Simulation summary

(100)-oriented TaVO5 surface (space group P4/n), top layer O, then O and TaVO, from the bulk band edges | HSE06 | ionisation energy 8.79 eV
(110)-oriented kappa-Al2O3 surface, top layer AlO (out of Al5O8), then Al4O7 (out of Al5O8) and Al6O8, from the bulk band edges | HSE06 | ionisation energy 8.06 eV